{"formula": "L12 CrPt3", "sg": "Pm-3m", "case": "point defect Cd_Pt, 1 in 24", "xc": "GGA-PBEsol", "average DOS within approximately ±0.4 eV of the Fermi level [states/eV per atom]": 1.011, "spin polarisation in the vicinity of the Fermi level [%]": 65.07, "total spin moment per cell [μB]": 21.77, "highest spin moment of any atom [μB]": 2.773}
{"formula": "PbSnSeTe", "sg": "Pmm2", "xc": "SG4", "V/N [Å^3/atom]": 29.5}
{"formula": "TiPt intermetallic", "sg": "Pnma", "case": "(001) face, 10.9 Å film", "xc": "TM", "work function φ [eV]": 4.06}
{"formula": "(010) In2B2PAs3 surface", "sg": "Cm", "case": "9.3 Å film", "xc": "HSE", "computed smallest direct gap [eV]": 1.068}
{"formula": "Ca6MgGa", "sg": "C2/m", "case": "Li substituting for Ga, 1 in 4", "xc": "HSE", "average DOS within approximately ±0.4 eV of the Fermi level [states/eV per atom]": 0.703}
{"formula": "Sc4BiAsSe2", "sg": "P2/m", "case": "point defect P_Se (site 2 of 2), 1 in 8", "xc": "vdW-DF-cx", "average DOS within approximately ±0.4 eV of the Fermi level [states/eV per atom]": 0.435}
{"formula": "Co2ZnSn4 intermetallic", "sg": "R-3m", "case": "(10-11) face, 7.2 Å film", "xc": "HISS", "computed band-gap energy [eV]": 0.00}
{"formula": "TiIrCuAl intermetallic", "sg": "F-43m", "case": "(110) face, 4.3 Å film", "xc": "vdW-DF-cx", "work function φ [eV]": 4.02}